DFT results

crystal & system & theory & remark & activation energy of the reverse reaction from the separately adsorbed products [eV] \\
\hline
BH₃* + F* → BH₂* + HF* over Mo(110) at an F precoverage of 10.7 per nm² & simulation cell of 1.12 nm² in the surface plane & rev-vdW-DF2 & this method missed its lab check on clean surfaces' barriers; the layer rearranges into a higher form than its reference, and a lower one may exist; an adsorbed state may be short-lived; the layer has a lower arrangement that the search missed & 0.87 \\
the reaction H2O* → OH* + H* on Si-terminated tetragonal MoSi2(112) precovered with 12.1 O per nm² & 1.24 nm² cell & r2SCAN+rVV10//rev-vdW-DF2 & the same calculation in rev-vdW-DF2 missed its lab check on clean surfaces' barriers; the surface itself rearranges; the layer rearranges into a higher form than its reference, and a lower one may exist; the layer has a lower arrangement that the search missed; may include a further rebuilding of the surface & 1.83 \\
the reaction CO2* → CO* + O* on Ru(0001) precovered with 9.8 CO per nm² & 1.02 nm² cell & RPBE//rev-vdW-DF2 & the barrier may be too high, as the path starts above the reactants' lowest state & 1.32 \\